First-principles data

the reaction Ta((CH3)3CN)(N(CH3)2)2(NH3)* → Ta((CH3)3CN)(N(CH3)2)(NH3)* + N(CH3)2* on N-terminated ε-TaN(10-11) by harmonic transition-state theory on RPBE//rev-vdW-DF2 (remark: the barrier may be too low, as DFT didn't follow the whole path) → log10 of the forward rate constant in s⁻¹ (200 °C) 6.3, log10 of the forward rate constant in s⁻¹ (300 °C) 7.6, log10 of the forward rate constant in s⁻¹ (400 °C) 8.6, log10 of the backward rate constant in s⁻¹ (300 °C, per site at unit coverages) -2.6
the aqueous cleavage of the Si-O bond of Si(OH)3-OSi(OH)3 (a cluster model of SiO2) by H3PO4 with H3O⁺, 3 further explicit waters, etchant at 1 mol/L, its parts already together, associative path by LC-ωPBE-D3(BJ)/SMD//B3LYP-D4 (remark: this method missed its lab check; the change with temperature is unreliable) → log10 of the Eyring rate per bond in s⁻¹ (80 °C, 1 mol/L of preassociated etchant) 2.1, log10 of the Eyring rate per bond in s⁻¹ (160 °C, 1 mol/L of preassociated etchant) 1.9
Rh (rhodium) (space group Fm-3m), N atoms randomly occupying interstitial sites, 5.8 per 100 lattice sites by GGA-PBEsol → typical distance from N to the nearest N 3.55 Å, typical distance from N to the nearest Rh 1.97 Å, typical distance from Rh to the nearest Rh 2.63 Å
hydroxylated α-cristobalite SiO2(101) (single silanols, 4.9 OH/nm²), C atom (in C6H16HfN2; bonded to 2 H, N and C; one of 2 alike) of the adsorbed product of the step O-Hf(NEtMe)3* + H → O-Hf(NEtMe)2* + HNEtMe (earlier: Hf(NEtMe)4 binds at O-H and loses NEtMe as HNEtMe), coverage 0.61 per nm² by PBEsol ΔSCF on r2SCAN+rVV10 geometries (remark: its lab check passed, but had no case like this; the product may have lower forms) → core-level C 1s binding energy (from the vacuum level of the adsorbate-free surface, calibrated to one measured line) 290.88 eV
non-crystalline In–Ga–Zn oxide with [In]:[Ga]:[Zn] = 1:3:6, O atom (bonded to 2 Ga and 2 Zn; 2.99 Å from the defect) at an O vacancy (charge 0; the missing O was bonded to 1 In, 2 Ga and 1 Zn; nearest metals Ga at 1.7 Å, Ga at 1.7 Å, Zn at 1.8 Å, In at 2.7 Å and Ga at 3.2 Å) by r²SCAN (remark: such values missed their lab check; a learned potential made the glass; the sign means little, as η is near 1) → quadrupole coupling C_Q of ¹⁷O 2.84 MHz, field-gradient asymmetry η 0.94
an adlayer of atomic I on Si-terminated MnP-type RhSi(011) (axes b < a < c), 1.58 nm² cell by rev-vdW-DF2 → work function (5.1 per nm²) 5.09 eV, mean Bader charge per adsorbate (5.1 per nm²) -0.29 e, work function (6.3 per nm²) 5.01 eV, mean Bader charge per adsorbate (6.3 per nm²) -0.27 e, work function (7.6 per nm²) 4.93 eV, mean Bader charge per adsorbate (7.6 per nm²) -0.24 e
amorphous In-Ga oxide (In:Ga = 1:2), O atom (bonded to 1 In and 2 Ga; 3.15 Å from the defect) at an O vacancy holding two H (charge 0; as two H on metals; the missing O was bonded to 1 In and 2 Ga; nearest metals Ga at 1.9 Å, In at 2.4 Å, In at 3.1 Å, Ga at 3.3 Å and Ga at 3.4 Å) by r²SCAN (remark: such values missed their lab check; a learned potential made the glass; includes a lasting rearrangement of the glass) → quadrupole coupling C_Q of ¹⁷O -4.49 MHz, field-gradient asymmetry η 0.64
a Si dangling bond (backed by two Si and one O) near the interface of SiO2 on Si0.75Ge0.25(001) strained to Si, 0.7 Å into the Si0.75Ge0.25 from interface 2, total charge 0, reaction: Si-H + H′2 → Si-H′ + HH′ by r2SCAN + transition-state theory with a kT/h prefactor (remark: one path at one site in one model; the products have a lower arrangement; the same calculation in HSE06 missed its lab check) → log10 of the zero-point-corrected reverse rate per second (at 125 °C) -3.4, log10 of the zero-point-corrected reverse rate per second (at 400 °C) 3.5
displacement of H2O from [In(H2O)6]³⁺ by C3H3NS to form [In(C3H3NS)(H2O)5]³⁺ in aqueous solution, ligand, in any protonation state: thiazole by r2SCAN-D4/SMD//B3LYP-D4 with no outer waters (remark: the same calculation in ωB97M-V/SMD missed its lab check; the method's mean absolute error on like measurements is 8.8 log units) → log10 of the binding constant at 25 °C 1.5
SiI2CH3(a) → CH3(a) + SiI2(a) at the Si-terminated MoSi2(112) surface, tetragonal polymorph by optB88-vdW//rev-vdW-DF2 (remark: the same calculation in rev-vdW-DF2 missed its lab check; only an estimate, as no saddle converged) → activation barrier from the adsorbed reactant 1.16 eV
GaN:Sc (50 cat%), layered hexagonal structure with the layers fixed flat, stress-free, one quasi-random Ga24Sc24N48 cell by r2SCAN+rVV10 → lattice constant a 3.521 Å, lattice constant c 4.503 Å
the gas-phase dissociative ionization e⁻ + ZrCp(NMe2)3 → Zr(NMe2)3 + Cp⁺ + 2 e⁻ by B2GP-PLYP-D3(BJ)//ωB97X-D3(BJ) (remark: not checked against measurements) → thermochemical threshold energy at 0 K 12.50 eV